## Hf5TiN6 (space group P-3m1), Zr substituting for Hf (site 2 of 3), 1 in 20
PBE results
density of states within about 0.4 eV of the Fermi energy: 0.327 states/eV per atom

## Al
PBEsol results
density of states within about 0.4 eV of the Fermi energy: 0.423 states/eV per atom

## Hg2STe (space group R3m), In_Hg defect (next to 1 S and 3 Te), 1 out of 14
LDA results
remark: doubtful: it includes the strain energy of another functional's geometry
substitution energy: -0.5 eV

## AlAuTe2 (space group R3m), (11-20)-oriented surface, d_slab = 8.9 Å
vdW-DF-cx results
ionization potential (IP): 5.2 eV